Simulation summary

Q: What does r²SCAN+D4 give for HgSbSe in R-3m?
A: The magnetization M is 0.00 Bohr magnetons per atom.

Task: estimate the r2SCAN meta-GGA result for Ag4CaO3 in P-1, #2.
Answer: mean atomic volume 17.0 Å³/atom

Q: What does r²SCAN+U give for VNb2O5 in C2/c, #15?
A: The crystal density is 5.61 g/cm3 and the decomposition energy (negative if stable) is 98 meV atom⁻¹.

Q: What does r²SCAN+rVV10 give for the (041) surface plane of Al3GaCu2P2Se4 in C2, #5 (remark: may be polar)?
A: The surface formation energy is 0.79 J m⁻².

Task: estimate the r2SCAN meta-GGA result for the (100) surface plane of GaMn in Pmma, #51.
Answer: work function 4.52 eV

Q: What does r2SCAN meta-GGA give for the (031) surface plane of Sn4Ba3Ge2 in Pnma, #62?
A: The surface formation energy is 0.45 J m⁻².

Q: What does r²SCAN+rVV10 give for bismuth antimonide in R3m, #160 (no spin)?
A: The crystal density is 8.28 g/cm3, the cohesive energy per atom is 2.69 eV per atom and the N(EF) is 0.021 per eV per atom.
In experiments on BiSb (R-3m), the density is 8.392 g/cm³ (284.15 K, specific gravity of Bi-Sb alloy).

Task: estimate the r2SCAN meta-GGA result for Nb3InBi in P4/nmm.
Answer: crystal density 9.22 g/cm3, decomposition energy (negative if stable) 28 meV atom⁻¹, cohesive energy per atom 4.85 eV per atom and N(EF) 0.67 per eV per atom

Q: What does r2SCAN meta-GGA give for the (112) surface of Sc2Co2Pd2CdIn in P4mm?
A: The surface formation energy is 1.48 J m⁻².

Q: What does r2SCAN meta-GGA give for Sc2CrMoN4 in C2?
A: The heat of formation is -1.40 eV per atom.

Q: What does r2SCAN meta-GGA give for RhOF in Pmn21?
A: The magnetization M is 0.00 Bohr magnetons per atom.

Task: estimate the r2SCAN meta-GGA result for TaNiB in Pmmn.
Answer: compression modulus 288 GPa

Q: What does r²SCAN+rVV10 give for AgNbSiS4 in Amm2?
A: The heat of formation is -0.73 eV per atom.

Task: estimate the r2SCAN meta-GGA result for Cr2SeS in P-6m2, #187.
Answer: heat of formation -0.76 eV per atom

Q: What does r2SCAN meta-GGA give for GaCuMn2 in I4/mmm, #139?
A: The decomposition energy (negative if stable) is 42 meV atom⁻¹ and the N(EF) is 0.40 per eV per atom.

Q: What does r2SCAN meta-GGA give for MgMn4Ge3 in Pnma?
A: The theoretical VBM–CBM gap is 0.00 eV.

Task: estimate the r2SCAN meta-GGA result for Ru2FeAl in Fm-3m.
Answer: compression modulus 232 GPa

Task: estimate the r²SCAN+rVV10 result for BiOS in P21/m.
Answer: magnetization M 0.00 Bohr magnetons per atom

Q: What does r2SCAN meta-GGA give for Hg5Ni3O8 in R-3m?
A: The compression modulus is 116 GPa.

Q: What does HSEsol give for RuAg2CO2F6 in P-1, #2?
A: The theoretical smallest direct gap is 2.34 eV and the crystal density is 3.83 g/cm3.

Task: estimate the r2SCAN meta-GGA result for MoHfZnO6 in P2/c, #13.
Answer: magnetization M 0.00 Bohr magnetons per atom

Task: estimate the HSE06 hybrid DFT result for Fe9Mn3O16 in P2, #3.
Answer: theoretical smallest direct gap 1.50 eV, crystal density 5.06 g/cm3 and decomposition energy (negative if stable) 19 meV atom⁻¹

Q: What does r²SCAN+U give for FeCuLa2O6 in P21/c, #14?
A: The heat of formation is -2.57 eV per atom.

Q: What does LDA+U, by the generalised Bloch theorem give for ScFeZn7O10 in R3m, #160?
A: The spin-spiral modulation wavelength with generalized Bloch boundary conditions is 10 Å.